With RPBE ΔSCF on r2SCAN+rVV10 geometries, we obtain for a surface Ru atom (bonded to 2 H and 9 Ru; level with the adsorbate-free surface's top heavy atom; one of 3 alike) beside reacted CH3 (turned into CH4 (with H from the slab, with no bond to the surface)) on Ru(0001)-(1×1)-H with H in all fcc hollows (surface coverage 0.99 nm⁻²) (remark: other products may be lower) a binding energy of the Ru 3d5/2 photoemission line (zero at the Fermi level, calibrated using one measured line) of 279.75 eV and a Ru 3d5/2 binding energy shift relative to the substrate peak of -0.25 eV.